Calculated properties

Compound; Space group; Theory; N(EF) [per eV per atom]
NbCuZnAl; Pmmm; r2SCAN; 0.40
ZrInBi; I4/mmm; r2SCAN+rVV10; 0.25
Mo2RhPt6; C2/m; r2SCAN; 0.75
Ti4CBi2N; P-3m1; r2SCAN; 0.63
Sc2Fe2Ga; Immm; r2SCAN; 0.64
Ti2CrNi9; P4/mmm; r2SCAN; 0.72
In5Bi3; I4/mcm; r2SCAN+rVV10; 0.49
Sr3PtGe3; C2/m; r2SCAN; 0.35
Sc3Fe7Al2; R-3m; r2SCAN; 0.57
ScHfPdPt; F-43m; r2SCAN; 0.76
Ti6CO3N2; C2/m; r2SCAN; 0.42
Ti3MnCo4; R-3m; r2SCAN; 0.40
Sr2Zn3Ga5; Ibam; r2SCAN; 0.30
KBi2Cl8; Cmmm; r2SCAN+rVV10; 0.041
Pd3Ag7; C2/m; r2SCAN; 0.25
Y2Rh9B6; P6/mmm; r2SCAN; 0.18
Sr2CoSnO6; P4/mmm; r2SCAN+U; 0.050
Ba3IrIn; P21/c; r2SCAN; 0.81
Sc2CoPd; P4/mmm; r2SCAN; 0.41
Zr5Ir6In; Immm; r2SCAN; 0.62
SrNiAl4; Pmma; r2SCAN; 0.27
TbZn2; Imma; r2SCAN; 0.57
BaNiAgP; P4/nmm; r2SCAN; 0.56
LiMgTl; P63/mmc; r2SCAN; 0.31
La3Rh2IrSn3; P-62m; r2SCAN; 0.79
Sr4Pt2Al3; C2/m; r2SCAN; 0.41
Y4FeGa; P-1; r2SCAN; 0.67
Y3Co8Sn4; P63mc; r2SCAN; 0.56
In2Ga6Al; Cmmm; r2SCAN; 0.39
Sr2ZnBi2; Ibam; r2SCAN+rVV10; 0.027
Mg3Ti3In2; Amm2; r2SCAN; 0.37
ScNi6Ge4; P-6m2; r2SCAN; 0.53